Computed values

Within PW6B95-D3(BJ) on a saddle from the learned potential OrbMol-v2, the gas-phase oxidative addition IrCp + CH4 → IrH(CH3)Cp (remark: not checked against measurements; DFT didn't confirm this saddle; strong spin-orbit coupling is left out) is found to have a transition-state energy without ZPE or thermal corrections vs. the free reactants (singlet route, step 1 of 2) of 32.7 kJ mol⁻¹ and a ZPE-uncorrected energy of TS 1 of 2 relative to separated reactants, triplet path of -3.4 kJ mol⁻¹.
Within r²SCAN-D4 on a saddle from the learned potential OrbMol-v2, the gas-phase insertion ScBr3 + SiF2 → Sc(SiBrF2)Br2 (remark: not checked against measurements; DFT didn't confirm this saddle) is found to have a transition-state energy without ZPE or thermal corrections vs. the free reactants (singlet route, step 2 of 2) of -90.6 kJ mol⁻¹.
Within r²SCAN-D4 on a saddle from the learned potential OrbMol-v2, the reaction of Ir(CH3O)F5 with CH3OH to form Ir(CH3O)2F4 and HF in the gas phase (remark: not checked against measurements; DFT didn't confirm this saddle; strong spin-orbit coupling is left out) is found to have a transition-state electronic energy relative to the separated reactants (quartet path, step 1 of 2) of -26.9 kJ/mol.
Within ωB97M-V on a saddle from the learned potential OrbMol-v2, the gas-phase abstraction Rh(cod)Cp + Br → Rh(cyclo[CH2CH2CHCHCH2CHCHCH])Cp + HBr (cod: 1,5-cyclooctadiene) (remark: not checked against measurements; DFT didn't confirm this saddle) is found to have a ΔE_el(TS) vs. isolated reactants for the S = 1/2 path of -7.2 kJ mol⁻¹.
the gas-phase ligand exchange Ir(cod)Cp + AlCl3 → Ir(cod)Cl + AlCpCl2 (cod: 1,5-cyclooctadiene) was studied in ωB97M-V on a saddle from the learned potential OrbMol-v2 (remark: not checked against measurements; DFT didn't confirm this saddle), where its transition-state energy without ZPE or thermal corrections vs. the free reactants (singlet route, step 1 of 2) equals 11.6 kJ mol⁻¹.
CoCl2 + N2H4 → Co(NH2)2Cl2 (gas phase, oxidative addition) was studied in ωB97M-V on a saddle from the learned potential OrbMol-v2 (remark: not checked against measurements; DFT didn't confirm this saddle), where its transition-state electronic energy relative to the separated reactants (quartet path, step 2 of 2) equals 115.6 kJ/mol and its transition-state electronic energy relative to the separated reactants (sextet path) equals 414.8 kJ/mol.
the gas-phase oxidative addition TaHCp2 + CH4 → TaH2(CH3)Cp2 was studied in ωB97M-V on a saddle from the learned potential OrbMol-v2 (remark: not checked against measurements; DFT didn't confirm this saddle; strong spin-orbit coupling is left out), where its electronic energy of the transition state with respect to the separated reactants, triplet pathway equals 318.2 kJ mol⁻¹.